PBE+D3(BJ) predicts that neutral Te_i in BiS3Sb3Te3 in Cm (30-atom simulation cell, with respect to the elemental phases) has an E_f of 1.23 eV.
PBEsol predicts that a (100)-oriented GaO6Sr2Ta surface in I4/m (5.5 Å thick film) has a calculated E_gap of 3.44 eV.
r2SCAN gives neutral Vac_As (site 2 of 4) in ordered GaAs0.8Sb0.2 in Cm (30-atom simulation cell, with respect to the elemental phases) (remark: doubtful) an E_f of 3.55 eV.
PBE predicts that a (100) film of AlGaLa (≈13-Å-thick layer with the outermost Al substituted by Sn, indices in the ordered crystal's lattice basis) has an average nearest-neighbour interatomic distance of 2.874 Å, a geometric thickness (center to center of the outermost atoms) of 11.51 Å and a substituent–host NN distance in the slab of 2.779 Å.